DFT results

With r²SCAN+rVV10//rev-vdW-DF2, we obtain for the reaction Ir(C2H4)2(Cp)* → Ir(C2H4)2* + (Cp)* on Ir(111) precovered with 7.4 O per nm² (1.61 nm² cell) (remark: the same calculation in rev-vdW-DF2 missed its lab check on clean surfaces' barriers; the barrier may be far too high, as the path may not begin at the reactant's lowest pose; the clean surface's value is doubtful; DFT didn't follow the whole path) a change in transition-state energy from the clean surface, with both energies relative to the gas of 0.76 eV.

With r²SCAN+rVV10//rev-vdW-DF2, we obtain for the reaction SiH3CH3* → CH3* + SiH3* on Ni-terminated δ-Ni2Si(100) (axes b < a < c) precovered with 5.7 Cl per nm² (1.05 nm² cell) (remark: the same calculation in rev-vdW-DF2 missed its lab check on clean surfaces' barriers; the layer rearranges into a higher form than its reference, and a lower one may exist; the barrier may be too low, as DFT didn't follow the whole path; the clean surface's value is doubtful) a change in transition-state energy from the clean surface, with both energies relative to the gas of 0.82 eV.

Calculations on the dissociation step N2H4(ad) → 2 NH2(ad) on Rh(211) initially covered with 1.7 × 10¹⁴ acac per cm² (1.78 nm² cell, acac: acetylacetonate) with optB88-vdW//rev-vdW-DF2 (remark: the same calculation in rev-vdW-DF2 missed its lab check on clean surfaces' barriers; the clean surface's cell may differ in width) yield a change in transition-state energy from the clean surface, with both energies relative to the gas of 0.03 eV.

With r²SCAN+rVV10//rev-vdW-DF2, we obtain for the elementary step Si3H8* → SiH3SiH2* + SiH3* over the Si termination of NbSi2(10-12) in the presence of preadsorbed niobium (16.9 atoms/nm²) (1.53 nm² cell) (remark: the same calculation in rev-vdW-DF2 missed its lab check on clean surfaces' barriers; the surface itself rearranges; the layer rearranges into a lower form than its reference; the layer is metastable; only an estimate, as no saddle converged; a reactant or product has no intact minimum; the clean surface's value is doubtful) a change in transition-state energy from the clean surface, with both energies relative to the gas of -1.18 eV.

With rev-vdW-DF2, we obtain for the reaction SiH* → H* + Si* on Si-terminated Mo3Si(110) precovered with 8.9 C per nm² (1.35 nm² cell) (remark: this method missed its lab check on clean surfaces' barriers; the barrier may be far too high, as the path may not begin at the reactant's lowest pose; the surface itself rearranges; the layer rearranges into a higher form than its reference, and a lower one may exist; may include a further rebuilding of the surface) a change in transition-state energy from the clean surface, with both energies relative to the gas of 1.22 eV.

With r²SCAN+rVV10//rev-vdW-DF2, we obtain for the elementary step AlH(CH3)2* → AlH(CH3)* + CH3* on the Al/Ir termination of IrAl(110) in the presence of 15.6 preadsorbed Ir atoms/nm² (1.02 nm² cell) (remark: the same calculation in rev-vdW-DF2 missed its lab check on clean surfaces' barriers; the clean surface was searched harder than the layer; the clean surface's value is doubtful; further bonds break past the saddle) a change in transition-state energy from the clean surface, with both energies relative to the gas of -0.43 eV.

Calculations on the reaction Ru(dmpd)2* → Ru(CH3C(CH)CHC(CH2)CH3)(dmpd)* + H* on Ru(0001) precovered with 0.6 dmpd per nm² (1.59 nm² cell, dmpd: 2,4-dimethylpentadienyl) with RPBE//rev-vdW-DF2 yield a change in transition-state energy from the clean surface, with both energies relative to the gas of 0.43 eV.

Calculations on the elementary step MoOF4* → MoF4* + O* on CO-covered Mo(110) with 10.7 preadsorbed CO per nm² (1.12 nm² cell) with rev-vdW-DF2 (remark: this method missed its lab check on clean surfaces' barriers; the barrier may be far too high, as the path may not begin at the reactant's lowest pose; the saddle has no imaginary mode on a rigid slab; it binds differently on the clean surface) yield a change in transition-state energy from the clean surface, with both energies relative to the gas of 3.20 eV.

Calculations on the reaction Ni(EtCp)2* → Ni(EtCp)* + (EtCp)* on Al/Ni-terminated NiAl(110) precovered with 11.0 H per nm² (1.64 nm² cell) with r²SCAN+rVV10//rev-vdW-DF2 (remark: the same calculation in rev-vdW-DF2 missed its lab check on clean surfaces' barriers; the clean surface's value is doubtful) yield a change in transition-state energy from the clean surface, with both energies relative to the gas of 0.13 eV.

Calculations on the reaction WF6* → WF5* + F* on Si-terminated tetragonal WSi2(112) precovered with 6.4 Cl per nm² (1.24 nm² cell) with optB88-vdW//rev-vdW-DF2 (remark: the same calculation in rev-vdW-DF2 missed its lab check on clean surfaces' barriers; the layer has a lower arrangement that the search missed; the surface itself rearranges; may include a further rebuilding of the surface; it binds differently on the clean surface; the clean surface's value is doubtful) yield a change in transition-state energy from the clean surface, with both energies relative to the gas of 1.14 eV.

Calculations on the reaction SiH2I2* → SiH2I* + I* on Si-terminated PtSi(011) (axes b < a < c) precovered with 4.4 PF3 per nm² (1.58 nm² cell) with optB88-vdW//rev-vdW-DF2 (remark: the same calculation in rev-vdW-DF2 missed its lab check on clean surfaces' barriers; the layer has a lower arrangement that the search missed; the surface itself rearranges; the layer rearranges into a higher form than its reference, and a lower one may exist; the search may have missed a lower arrangement of the layer; it binds differently on the clean surface) yield a change in transition-state energy from the clean surface, with both energies relative to the gas of 0.41 eV.

With RPBE//rev-vdW-DF2, we obtain for the reaction Ni(EtCp)2* → Ni(cyclo[C(CHCH3)CHCHCHCH])(EtCp)* + H* on Ni/Si-terminated NiSi(111) precovered with 3.9 CH3 per nm² (1.54 nm² cell) a change in transition-state energy from the clean surface, with both energies relative to the gas of 0.98 eV.

Calculations on the elementary step Co(CO)3(NO)* → Co(CO)3* + NO* over the Si termination of CoSi2(111) in the presence of preadsorbed chlorine (8.1 atoms/nm²) (1.12 nm² cell) with rev-vdW-DF2 (remark: this method missed its lab check on clean surfaces' barriers; the surface itself rearranges; the clean surface's value is doubtful; only an estimate, as no saddle converged) yield a change in transition-state energy from the clean surface, with both energies relative to the gas of 2.14 eV.

With optB88-vdW//rev-vdW-DF2, we obtain for the reaction Mo((CH3)3CN)2(N(CH3)2)2* → Mo((CH3)3CN)2(CH3NCH2)(N(CH3)2)* + H* on Si-terminated tetragonal MoSi2(112) precovered with 2.4 N(CH3)2 per nm² (1.65 nm² cell) (remark: the same calculation in rev-vdW-DF2 missed its lab check on clean surfaces' barriers; it binds differently on the clean surface) a change in transition-state energy from the clean surface, with both energies relative to the gas of 1.15 eV.

Calculations on the reaction SiHCl3* → SiCl3* + H* on Si-terminated MnP-type RhSi(011) (axes b < a < c) precovered with 7.6 Cl per nm² (1.58 nm² cell) with optB88-vdW//rev-vdW-DF2 (remark: the same calculation in rev-vdW-DF2 missed its lab check on clean surfaces' barriers; the layer rearranges into a higher form than its reference, and a lower one may exist; it binds differently on the clean surface) yield a change in transition-state energy from the clean surface, with both energies relative to the gas of 1.22 eV.

Calculations on the reaction AlH3(N(CH3)3)* → AlH2(N(CH3)3)* + H* on Al-terminated Al3Ta(110) precovered with 7.2 Cl per nm² (1.4 nm² cell) with RPBE//rev-vdW-DF2 (remark: the layer has a lower arrangement that the search missed; the surface itself rearranges; may include a further rebuilding of the surface; the clean surface's value is doubtful) yield a change in transition-state energy from the clean surface, with both energies relative to the gas of 0.66 eV.

Calculations on the reaction Ti(C6H6)2* → Ti(cyclo[CCHCHCHCHCH])(C6H6)* + H* on Si-terminated C54-TiSi2(111) precovered with 5.5 I per nm² (1.82 nm² cell) with RPBE//rev-vdW-DF2 (remark: the barrier may be too low, as DFT didn't follow the whole path; it binds differently on the clean surface) yield a change in transition-state energy from the clean surface, with both energies relative to the gas of 0.95 eV.

Calculations on TaBr5* ⟶ TaBr4* + Br* on a 6.5 nm⁻² Br-precovered, Si-terminated TaSi2(10-12) surface (1.53 nm² cell) with r²SCAN+rVV10//rev-vdW-DF2 (remark: the same calculation in rev-vdW-DF2 missed its lab check on clean surfaces' barriers; the clean surface was searched harder than the layer; only an estimate, as no saddle converged; it binds differently on the clean surface) yield a change in transition-state energy from the clean surface, with both energies relative to the gas of 3.01 eV.

Calculations on the reaction Sc(Me-amd)3* → Sc(CH3NC(CH3)NCH2)(Me-amd)2* + H* on Al/Sc-terminated Al3Sc(111) precovered with 10.3 Sc per nm² (2.03 nm² cell, Me-amd: N,N'-dimethylacetamidinate) with r²SCAN+rVV10//rev-vdW-DF2 (remark: the same calculation in rev-vdW-DF2 missed its lab check on clean surfaces' barriers; the barrier may be too high, as the path starts above the reactants' lowest state; the surface itself rearranges; it binds differently on the clean surface) yield a change in transition-state energy from the clean surface, with both energies relative to the gas of -4.92 eV.

Calculations on the reaction AlH(CH3)2* → AlH(CH3)* + CH3* on Al-terminated Al3Ti(110) precovered with 6.4 I per nm² (1.4 nm² cell) with r²SCAN+rVV10//rev-vdW-DF2 (remark: the same calculation in rev-vdW-DF2 missed its lab check on clean surfaces' barriers; the layer has a lower arrangement that the search missed; the surface itself rearranges; counts from the reactant's rearranged layer; it binds differently on the clean surface; the clean surface's value is doubtful) yield a change in transition-state energy from the clean surface, with both energies relative to the gas of 1.20 eV.